Ag3Cu3Sn2 (Pm) was studied in PET-OMAD-S (machine-learned potential), where its lowest optical-branch frequency at the BZ center (negative for an imaginary mode) equals 62.26 cm^-1.
Within GGA-PBE, Sn4S7Se (R3m) (+0.75% uniaxial strain along [1-100]) is found to have an avg. transverse strain ε_T of -0.164 %.
Within PET-OMat-S (machine-learned potential), CuPt2Ti (P4/mmm) (16 GPa) is found to have a volume per atom of 13.6 Å3/atom.
wurtzite OZn (+3% [0001] uniaxial strain, lateral dimensions fixed) was studied in LDA, where its E_strain equals 7.728 meV per atom and its σ (uniaxial, tension positive) equals 7.303 GPa.
Within GGA-PBEsol, BaMnPd2 (P4/mmm) (fixed BaMnAu2 cell) is found to have a ⟨d_NN⟩ of 2.897 Å and an average of the 5 shortest interatomic distances from the Pd site of 2.763 Å.
Ga3AlO6 (Cm) (+2.25% shear strain between [100] and [010]) was studied in PBE+D3 (remark: doubtful: the differences between the cells may be largely numerical noise or rounding), where its m_h* (harmonic average over directions) equals 3.211 m₀.
Within GGA-PBEsol, NbMnIrNi (Pmm2) (+1% uniaxial strain along [100]) is found to have a lattice parameter a of 2.757 Å, a b-axis lattice constant of 3.669 Å, a length of lattice vector c of 5.356 Å, a volumetric mass density of 12.22 g cm⁻³, a ⟨d_NN⟩ of 2.579 Å and a smallest first-neighbour distance of manganese of 2.607 Å.
AgCdSb (F-43m) was studied in GGA-PBEsol, where its density of states within about 0.2 eV of the Fermi energy equals 0.310 states/eV per atom and its mean carrier speed at the Fermi energy equals 9.222 10⁵ m/s.